Compound & Space group & System & Functional & Remark & Result \\
\hline
Al(CH$_{3}$)$_{2}$Cl* → Al(CH$_{3}$)Cl* + CH$_{3}$* step on a mixed Al/Sc-terminated Al$_{3}$Sc(111) slab carrying 7.7 co-adsorbed Br per nm² & - & lateral cell area: 1.16 nm² & harmonic transition-state theory on rev-vdW-DF2 & this method missed its lab check on clean surfaces' barriers; may be too fast, as any rise to the separated fragments isn't counted & log₁₀ of the forward rate constant k$_{f}$ (s⁻¹) at 200 °C -9.2; log₁₀ of the forward rate constant k$_{f}$ (s⁻¹) at 300 °C -5.8; log₁₀ of the forward rate constant k$_{f}$ (s⁻¹) at 400 °C -3.5; log10(reaction probability per collision from the gas) at 300 °C, site blocking by the layer ignored -18.7 \\
non-crystalline Ga-Zn oxide of metal composition Ga:Zn = 5:1 & - & O atom (bonded to 3 Ga; 3.36 Å from the defect) at an O vacancy holding one H (charge +1; as H on metal; the missing O was bonded to 3 Ga; nearest metals Ga at 1.7 Å, Ga at 1.8 Å, Ga at 2.6 Å, Ga at 3.3 Å and Ga at 3.4 Å) & HSE06 on r2SCAN geometries & such values missed their lab check; a learned potential made the glass; includes a lasting rearrangement of the glass & C_Q(¹⁷O) 6.71 MHz \\
non-crystalline In-Zn oxide of metal composition In:Zn = 5:1 & - & O atom (bonded to 3 In; 3.91 Å from the defect) (the higher in coupling of 2 such) at interstitial H (charge -1; as a hydroxyl; nearest metals In at 2.5 Å, In at 2.6 Å, In at 2.6 Å, In at 2.8 Å and In at 2.9 Å) & LAK on r2SCAN geometries & such values missed their lab check; a learned potential made the glass; it may ionize in a larger cell; metals trap two of the electrons, and in HSE06 such forms are almost never as stable as charge +1 & C_Q(¹⁷O) 5.02 MHz \\
rearranged amorphous Si$_{3}$N$_{4}$ with NH$_{2}$ and NH groups & - & one impact of a neutral 25 eV Ne atom, normal impact, aimed 0.1 Å from the top Si atom, perpendicular distances of the path 0.60 Å to H 0.7 Å above the top and 0.66 Å to N level with the top, slab temperature 0 K, depth zero at the host's highest atom, positive into the slab, negative above & r2SCAN molecular dynamics & one trajectory, not a mean; a learned potential made the glass & distance between the projectile and the closest atom at time 0.8 fs 2.79 Å; distance between the projectile and the closest atom at time 5 fs 2.16 Å; distance between the projectile and the closest atom at time 9.3 fs 1.56 Å; distance between the projectile and the closest atom at time 13.6 fs 1.25 Å; distance between the projectile and the closest atom at time 17.8 fs 1.46 Å; distance between the projectile and the closest atom at time 19.7 fs 1.50 Å \\
clean monoclinic HfO$_{2}$(001) slab & - & surface Hf atom (bonded to 6 O; 0.8 Å below the adsorbate-free surface's top heavy atom) beside intact adsorbed AlMe2(OiPr), areal coverage of 0.95 per square nanometer & r2SCAN ΔSCF on r2SCAN+rVV10 geometries & its lab check passed, but had no case like this; the surface is metastable, as it has a lower form; at best metastable, as a reacted form is lower; a bond of the surface opens; less sure for a transition metal in a compound & XPS chemical shift of Hf 4f7/2 from the substrate component -0.02 eV; initial-state Hf 4f7/2 chemical shift referenced to the substrate signal -0.15 eV; Hf 4f7/2 core-level shift from the substrate line (final-state part only) 0.13 eV \\
amorphous In-Ga-Zn-O (In:Ga:Zn = 1:4:1) & - & O atom (neighbours Ga at 1.81 Å (which has 4 O), In at 2.08 Å (5 O), In at 2.15 Å (6 O); 2.93 Å from the defect) at an O vacancy holding one H (charge -1; as H on metal; the missing O was bonded to 1 In, 2 Ga and 1 Zn; nearest metals Zn at 2.1 Å, In at 2.2 Å, Ga at 2.2 Å, Ga at 2.8 Å and Zn at 3.1 Å) & LAK on r2SCAN geometries & such values missed their lab check; a learned potential made the glass; it may ionize in a larger cell; metals trap two of the electrons, and in HSE06 such forms are almost never as stable as charge +1 & C_Q(¹⁷O) 2.84 MHz; quadrupolar asymmetry parameter η$_{Q}$ 0.72 \\
a free-standing (011) film of 8 cation layers cut from polar orthorhombic (Pca21) ZrO2 & - & polar axis c, at -1.5% biaxial strain, bare & r2SCAN on r2SCAN+rVV10 geometries & not checked against measurements; it may have no barrier to the lower form; only metastable & vacuum level on the side the polarization points toward minus that on the opposite side -1.77 eV \\
a shorted capacitor of polar (Pca21) Hf0.5Zr0.5O2 (001) between Ti-ended TiN(111) electrodes & - & 8 cation planes thick, ordered alloy, rock-salt TiN strained to fit the film, abrupt single-domain model, polarization counted from cubic fluorite, with Nb in place of all the outermost cations and 1/2 O added for each outermost cation at its top interface & TASK on r2SCAN+rVV10 geometries & not checked against measurements & shift in the average of the top and bottom electron barriers on switching the polarization from down to up 0.22 eV \\
B3-type GaN with Fe at 4.17% cation-site occupancy & - & no applied stress, one SQS realization with cell contents Ga$_{46}$Fe$_{2}$N$_{48}$ & r2SCAN+rVV10 & - & mean net Bader charge of Ga 1.65 e; mean net Bader charge of Fe 1.52 e; mean net Bader charge of N -1.65 e \\
gas-phase ligand exchange BBr3 + Al(N(CH3)2)3 → BBr2N(CH3)2 + Al(N(CH3)2)2Br & - & - & PBE0-D3(BJ)//ωB97X-D3(BJ) & not checked against measurements & Δ$_{r}$H(298 K) -162.9 kJ mol⁻¹ \\
ZrSiO4 & I41/amd & La on Zr's site next to a vacancy of O, charge +2, spin 1/2, about C1 symmetry, nucleus: O with 1 Si at 1.60 Å, 1 Zr at 2.15 Å and 1 La at 2.44 Å, 2.43 Å from the atom with the most spin & DD-PBE0 on HSE06 geometries & the defect's images may have set the spin's place & ¹⁷O isotropic hyperfine coupling constant -5.35 MHz; axial component of the ¹⁷O hyperfine tensor, (A∥ − A$_{iso}$)/2 -15.6 MHz; e²qQ/h for ¹⁷O 3.50 MHz; ∫(ρ↑ − ρ↓) dV over the atom's Voronoi cell 0.085 electrons \\
non-crystalline InGaZnO$_{4}$ formed by cooling at 270 kelvin per picosecond & - & O atom (bonded to 2 Ga and 1 Zn; 2.63 Å from the defect) at an O vacancy with one H 4.6 Å away (charge +1; as H on metal; the missing O was bonded to 1 In and 3 Zn; the metals nearest to the vacant site are Zn at 1.9 Å, Zn at 2.3 Å, In at 2.6 Å, Zn at 2.9 Å and Ga at 3.2 Å) & DFT (r2SCAN) & such values missed their lab check; a learned potential made the glass; includes a lasting rearrangement of the glass & C_Q(¹⁷O) 5.95 MHz; quadrupolar asymmetry parameter η$_{Q}$ 0.45 \\
TaN & P-6m2 & Au on Ta's site, rich limits set by the pure elements or spontaneous vacancies, ignoring other compounds & optB86b-vdW on r2SCAN geometries & not checked against measurements & heat of solution of bulk gold at the Ta-rich limit 5.59 eV; heat of solution of bulk gold at the N-rich limit 2.92 eV \\
dried amorphous SiO2, with strained, exposed Si and 1.4 free OH per nm² & - & reaction O-H* + Si2Cl6 → O-Si(SiCl3)Cl2* + HCl (first ligand exchange; SiCl3 = trichlorosilyl), 1.45 nm² cell & r2SCAN+rVV10 & not checked against measurements; may bind too strongly, as part of the slab is held; one patch of a glass that a learned potential made & ΔE$_{ads}$ of the pre-reaction complex (negative when bound) -0.77 eV \\
TaC & Fm$\bar{3}$m, No. 225 & Ir impurity, chemical potentials bounded by the elemental phases or spontaneous vacancy formation, competing compounds not considered & PBEsol on r2SCAN geometries & not checked against measurements & activation energy for interstitial diffusion at equilibrium under Ta-rich conditions, referenced to the most stable site 7.77 eV; activation energy for interstitial diffusion at equilibrium under C-rich conditions, referenced to the most stable site 8.20 eV \\
amorphous In-Ga-Zn-O (In:Ga:Zn = 1:2:1) & - & Zn atom (bonded to 5 O at 1.98 to 2.16 Å), pristine structure from quench run 5 & DFT (r2SCAN) & such values missed their lab check; a learned potential made the glass & ⁶⁷Zn quadrupole coupling C_Q (eQV_zz/h) -13.0 MHz; quadrupolar asymmetry parameter η$_{Q}$ 0.62 \\